{"formula": "monoclinic AlGa₃N₄", "sg": "Pm", "xc": "a calculation of effective masses (r2SCAN on HSE06's structure, without spin-orbit coupling)", "density-of-states mass of the electrons [mₑ]": 0.22, "density-of-states mass of the holes [mₑ]": 1.95, "mean hole mass [mₑ]": 1.58, "electrons' least distance to the next band, among the states near their edge [eV]": 2.30, "electron mass in the lightest direction [mₑ]": 0.22, "electron mass in the heaviest direction [mₑ]": 0.24}